Simulation summary

Formula; Space group; System; Functional; Result
ZnIrTe; F-43m; -; r2SCAN+rVV10; enthalpy of formation -0.09 eV per atom
BaCaSi4; I-4m2; (110) surface; r2SCAN; work function 3.17 eV